Simulation summary

According to r2SCAN+rVV10, ytterbium(III) chloride (YbCl3) in P4_2/mnm has an electrons per atom (filled shells, Yb 5d) of 1.8, an electrons per atom (filled shells, Yb 4f) of 13.1, a band centre from the valence band top (filled shells, Yb 4f) of -1.63 eV, an electrons per atom (filled shells, Cl 3p) of 5.4 and a band centre from the valence band top (filled shells, Cl 3p) of -1.46 eV.
At the r2SCAN+rVV10 level, the cesium thallium silver bromide Cs4Tl3AgBr8 in R-3m shows a field gradient Vzz (Tl) of 5.22 ×10²¹ V/m², a field gradient's asymmetry (Tl) of 0.48, a field gradient Vzz (Ag) of 1.53 ×10²¹ V/m² and a field gradient's asymmetry (Ag) of 0.01.
At the r2SCAN+rVV10 level, C4H7ON in P-1 shows an electron mass (at 13° from the normal to the bc plane) of 2.3 m_e, an electron mass (at 18° from [01−1]) of 11 m_e and an electron mass (at 7° from [011]) of 16 m_e.
According to r2SCAN, the yttrium cobalt silicide Y2Co3Si5 in Ibam has a states at the Fermi level of 0.46 per eV per atom.
According to r2SCAN+rVV10, Na2LiTaSe4 in P-42m has a mean Bader charge (Na) of 0.86 e, a mean Bader charge (Li) of 0.88 e, a mean Bader charge (Ta) of 1.80 e and a mean Bader charge (Se) of -1.10 e.
According to r2SCAN, the silver gold antimonide Ag3Au12Sb in P4/mmm has a states at Fermi level with spin-orbit coupling of 0.27 per eV per atom.
At the r2SCAN level, the barium palladium tin arsenide Ba2Pd4SnAs3 in P-4m2 shows a colour CIELAB (L*) of 75, a colour CIELAB (a*) of 4, a colour CIELAB (b*) of 32 and a colour CIELAB (C*) of 32.
According to r2SCAN+rVV10, the sodium yttrium scandium telluride Na2YScTe4 in P2/m has a field gradient Vzz (Y) of -0.50 ×10²¹ V/m², a field gradient's asymmetry (Y) of 0.28, a field gradient Vzz (Sc) of -0.35 ×10²¹ V/m², a field gradient's asymmetry (Sc) of 0.63, a quadrupole coupling size (Sc) of 1.87 MHz and a highest NQR line (Sc) of 0.385 MHz.